In experiments on unstrained In2O3 (Ia-3), the electronic permittivity is 4.08 (single crystal). In experiments on unstrained In2O3 (cubic, Tl2O3 type, Ia-3), the refractive index is 2.08 (at 589.3 nm). When bixbyite In<sub>2</sub>O<sub>3</sub> (Ia-3, No. 206) (under biaxial strain of +2.4% in the (001) plane) is calculated with PBEsol (remark: doubtful), the mean electronic relative permittivity is 5.079 and the long-wavelength refractive index (mean over directions) is 2.254. We ran PBEsol on Na3Ba2CaP2Sb (Amm2) and found that its formation energy is -0.80 eV per atom.